First-principles data

We ran HSE06-D3(BJ)//r2SCAN+rVV10 with a ωB97M-V cluster correction on the etch step (*Ge)(*GeH)2GeBr + HBr(g) → (*GeH)2GeBr2 + *GeH (HBr breaking the Ge-Ge back bond) on H-terminated Ge(110) (one H per surface Ge atom) (1.36 nm² cell) (remark: r2SCAN+rVV10 missed its lab check on barriers) and found that its forward barrier from the adsorbed state is 2.19 eV, its barrier height relative to the separated reactants is 1.97 eV and its ΔE‡_rev is 2.18 eV.